Calculated properties

MnP4 (Cc), Sn_P center (site 8 of 8), 1-in-32 replacement by r2SCAN (remark: doubtful) => calculated electronic gap between occupied and empty levels 0.095 eV
CuGeAsS (11-20) (R3m), thickness t = 9.6 Å by HSE12s => IP 5.56 eV
BaLa2Co (P-3m1) by PBEsol => mean density of states in a window of roughly ±0.2 eV centred on E_F 1.054 states/eV per atom, average v_F 2.555 10⁵ m/s
Ru2NiGeSi2 (P4/mmm) by r2SCAN => mean density of states in a window of roughly ±0.2 eV centred on E_F 0.316 states/eV per atom
Sr2AgCu3As4 (P-4m2), neutral As vacancy (site 2 of 3), 30-atom cell by r2SCAN+D3(BJ) => mean density of states in a window of roughly ±0.4 eV centred on E_F 0.323 states/eV per atom
SrLaRh2N2 (P-4m2), P_N center, 1-in-8 replacement by HSE06 => substitution energy 0.68 eV
BaVF6 (R-3m) by AM05 => largest local magnetic moment (spin contribution) 0.920 μB
TiPt4S3Se7 (P3m1), As substituting for S (site 1 of 3), 1 in 9 by r2SCAN+D3(BJ) => mean density of states in a window of roughly ±0.4 eV centred on E_F 0.200 states/eV per atom